First-principles data

We ran DFT-r2SCAN on the (0001) surface of 4H-Ge (P63/mmc) (ending in Ge over Ge, pattern: 1 of 2 that end so) and found that its out-of-plane displacement of outer germanium atoms (positive away from the slab centre) is -0.03 Å.
When WTlOCl4 (C2/m, monoclinic) is calculated with r2SCAN+U+rVV10, the electron affinity (EA) of a single layer is 5.91 eV, the monolayer thickness between outermost atomic centers is 3.36 Å, the interlayer distance in the bulk crystal is 5.73 Å and the shortest interatomic distance between layers is 3.47 Å.
When an Y antisite on the Co site in Co3YO6 (C2/m, monoclinic) (site multiplicity 4, Wyckoff letter h, frac. coords 0 0.17 0.5) is calculated with r2SCAN with HSE06 band edges (remark: further charges may be stable), the PL FWHM (300 K, hole capture, initial charge -1) is 0.53 eV.
We ran DFT-HSE06 on a Mg4Te3Se(001) slab (P-4m2, tetragonal) (outermost layer half a layer of Mg, subsurface Se, from the bulk band edges) and found that its ionization energy is 7.60 eV.